Compound  Space group  System  Theory  Volume change [%]
GeSi5  I-4m2, No. 119  at 1 GPa  DFT (PBEsol)  -1.080
magnesium tin cadmium oxide MgSn3Cd2O6  P4mm, No. 99  at 1.5 GPa  PBE+D3(BJ)  -4.286
lead germanide PbGe7  P3m1, No. 156  at 4 GPa  DFT (PBEsol)  -5.831
CuMg4As3  P-6m2  at 6 GPa  DFT (PBEsol)  -12.96